Computed values

NaCrPuO6 (P21/c) | r²SCAN | magnetization: 0.27 T
NaSr2AmTi4O12 (P-42m) | r²SCAN | magnetization: 0.30 T
Sc3MnCo2 (P4/mmm) | r²SCAN | magnetization: 0.12 T | spin polarization P at the Fermi energy: 42 %
Rb2MgPaS4 (P2/m) | r2SCAN+rVV10 | magnetization: 0.055 T
CaCuRhO4 (C2/c) | r2SCAN+U | magnetization: 0.29 T | spin polarization P at the Fermi energy: -99 %
SrMn2PN2 (P21) | r²SCAN | magnetization: 0.18 T | spin polarization P at the Fermi energy: -44 %
Na3NiF6 (P21/c) | r2SCAN+U | magnetization: 0.098 T
RbFeIO6 (P312) | r²SCAN | magnetization: 0.17 T
Co(O2)F2 (P2/c) | r2SCAN+U+rVV10 | magnetization: 0.51 T
NaNpS2 (R-3m) | r²SCAN | magnetization: 0.48 T
GdNb2O6 (P-1) | r²SCAN | magnetization: 0.75 T
Na3GdF7 (P1) | r²SCAN | magnetization: 0.45 T
Rb2LiAmCl6 (Fm-3m) | r2SCAN+rVV10 | magnetization: 0.25 T
CrNi4 (Immm) | r²SCAN | magnetization: 0.47 T | spin polarization P at the Fermi energy: -50 %
NaCu2(SeO4)2(OH)2 (C2/m) | r²SCAN | magnetization: 0.060 T
Cu2AuF8 (P-1) | r2SCAN+U+rVV10 | magnetization: 0.25 T | spin polarization P at the Fermi energy: -100 %
K2HgPu3O12 (P-1) | r²SCAN | magnetization: 0.074 T
LaYC (C2/m) | r2SCAN+rVV10 | magnetization: 0.023 T | spin polarization P at the Fermi energy: 17 %
Cu2IrCl8 (P-1) | r2SCAN+rVV10 | magnetization: 0.15 T | spin polarization P at the Fermi energy: -100 %
K3Sc2NpSe6 (C2/m) | r2SCAN+rVV10 | magnetization: 0.14 T
Tl2InPu3O12 (C2) | r²SCAN | magnetization: 0.11 T
Rb4(O2)3 (Fdd2) | r²SCAN | magnetization: 0.12 T | spin polarization P at the Fermi energy: -100 %
Ba2HgPuS5 (Cc) | r2SCAN+rVV10 | magnetization: 0.20 T
Cs2NaPuCl6 (Fm-3m) | r2SCAN+rVV10 | magnetization: 0.19 T